Calculated properties

According to r²SCAN, MgFe3Ru3P4 (P-6m2) has a ρλ along the worst axis of 37.8 ×10⁻¹⁶ Ω m².